## MgZrRu2 (No. 225), (110) surface
r²SCAN results
work function Φ: 4.3 eV

## SrTh2N3F (R-3m)
r2SCAN+rVV10 results
modulus of rigidity (G): 52 GPa
Young's modulus: 137 GPa

## CdBe3Te4 (No. 121), (110) surface
r2SCAN+rVV10 results
surface formation energy: 0.5 J/m2

## Pt2Te3 (No. 166), (0001) surface
r2SCAN+D4 results
surface formation energy: 0.2 J/m2

## Cs8(SH)4(SeH)3F (Pm)
r2SCAN+rVV10 results
mass density: 3.88 g/cc
energy relative to competing phases: 30 meV/atom
E_coh: 2.99 eV atom⁻¹

## Cd5OS4 (No. 119)
HSE06 results
average volume per atom: 23 A^3/atom

## LuCoAl (No. 62), (101) surface
RPBE results
Ead of N using RPBE: -1.30 eV

## Pd4HgSb12 (No. 204)
r2SCAN+rVV10 results
average volume per atom: 25 A^3/atom